Simulation summary

Task: estimate the LDA result for orthorhombic Al2As3Ga3P2(100) in Imm2 (film thickness 8.0 Å) (remark: doubtful: the k-points may have missed a band edge, or a crossing of bands).
Answer: electron affinity 4.2 eV